Calculated properties

Crystal & System & Theory & Remark & Result \\
\hline
interstitial H near the Si(001)/Si$_4$O$_5$N$_2$ interface & 0.9 Å into Si, measured from interface 2, 1 N bonds (q = +1), 1 Si bonds (q = -1) & r2SCAN & one site in one model; one charge is only metastable; the same calculation in HSE06 missed its lab check & Fermi energy relative to the Si VBM at which charge states +1 and 0 are equally stable 0.96 eV \\
Si dangling bond back-bonded to three Si atoms near the interface of a Si(001)/SiO$_2$/Al-doped HfO$_2$ stack & 0.7 Å inside the Si from interface 4, where its bottom (001) surface meets SiO$_2$ & TASK & one site in one model; one charge is only metastable; the same calculation in HSE06 failed its lab check & Fermi energy relative to the Si VBM at which charge states +1 and 0 are equally stable -0.19 eV \\
interstitial H near the Si(001)/Si$_3$N$_4$ interface & 1.5 Å deep in the amorphous Si$_3$N$_4$ measured from interface #1, number of bonds: 1 to N for charge +1 e, 1 to Si for charge -1 e & HSE06 & one site in one model; this method missed its lab check & Fermi energy relative to the Si VBM at which charge states +1 and -1 are equally stable 1.03 eV; E$_c$ − E(+1/-1), Si 0.09 eV; E(+1/-1) − E$_V$, with E$_V$ of amorphous Si$_3$N$_4$ 2.51 eV; CTL (+1/-1) depth below the a-Si$_3$N$_4$ CBM 1.93 eV \\
interfacial Si dangling bond (O₂Si back-bonds) at the Si(110)/SiO$_2$ interface & at a depth of 1.4 Å in amorphous SiO$_2$ from interface 1 & HSE06 & one site in one model; this method missed its lab check & Fermi energy relative to the Si VBM at which charge states +1 and 0 are equally stable 0.62 eV; E$_c$ − E(+1/0), Si 0.51 eV; E(+1/0) − E$_V$, with E$_V$ of amorphous SiO$_2$ 4.15 eV; CTL (+1/0) depth below the a-SiO$_2$ CBM 3.32 eV \\